* La2AsSe (P4/mmm), S substituting for Se, 1 in 8: hybrid DFT (HSE06) (remark: doubtful: it includes the strain energy of another functional's geometry) ΔE_sub -0.21 eV
* trigonal Zr₃Cu₄Ge₂ (P31m, No. 157), substitutional platinum on the copper site (9-fold site), sublattice concentration 1/12: LAK (remark: doubtful: it includes the strain energy of another functional's geometry) ΔE_sub -1.42 eV
* TiAu4 (C2/m), Ru substituting for Ti, 1 in 6: PET-OMat-S (machine-learned potential) ΔE_sub 3.02 eV
* IrNi7GeSi7 (Pm), Au substituting for Ni (site 7 of 7), 1 in 14: optPBE-vdW ΔE_sub 1.49 eV
* CsCl-type RuSi (Pm-3m), Ti substituting for Si, 1 in 16: DFT (r2SCAN) ΔE_sub -1.02 eV
* orthorhombic BaCoGa₄ (Pmma, No. 51), substitutional gold on the cobalt site, sublattice concentration 1/4: MACE-MPA-0 (machine-learned potential) ΔE_sub 0.16 eV
* orthorhombic Ta₂RuCo₅ (Cmmm, No. 65), substitutional tungsten on the tantalum site, sublattice concentration 1/8: DFT (r2SCAN) ΔE_sub 0.67 eV
* La2SiO5 (P21/c), Ca substituting for La (8-fold site), 1 in 8: SevenNet-l3i5 (machine-learned potential) ΔE_sub 3.26 eV
* tetragonal TiPt₆Ga (P4/mmm, No. 123), substitutional iron on the platinum site (next to 2 Ga, 8 Pt and 2 Ti), sublattice concentration 1/24: PET-OMat-S (machine-learned potential) ΔE_sub 0.58 eV
* Ruddlesden-Popper barium orthostannate, substitutional yttrium on the barium site, sublattice concentration 1/10: DFT-PBEsol ΔE_sub 0.44 eV
* Ni3In2Se2 (R-3m), N substituting for Se, 1 in 8: MACE-MPA-0 (machine-learned potential) ΔE_sub 1.57 eV
* awaruite (Ni₃Fe), substitutional gold on the nickel site, sublattice concentration 1/24: BEEF-vdW (remark: doubtful: it includes the strain energy of another functional's geometry) ΔE_sub 0.84 eV
* trigonal IrGe₄ (P3₁21, No. 152), substitutional antimony on the iridium site, sublattice concentration 1/6: DFT (LDA) (remark: doubtful: it includes the strain energy of another functional's geometry) ΔE_sub 3.22 eV
* orthorhombic Sc₃InN₄ (Pmmn, No. 59), substitutional manganese on the scandium site (site 2 of 3), sublattice concentration 1/12: PET-OMat-S (machine-learned potential) ΔE_sub 4.00 eV
* Hf₂Zr₃S₇Se₃, substitutional tin on the hafnium site (next to 2 S and 4 Se) in a sheet, sublattice concentration 1/4: hybrid DFT (HSE06) ΔE_sub 4.10 eV
* tetragonal SrCaAg₂ (P4/mmm, No. 123), substitutional potassium on the strontium site, sublattice concentration 1/8: DFT-PBEsol ΔE_sub 0.90 eV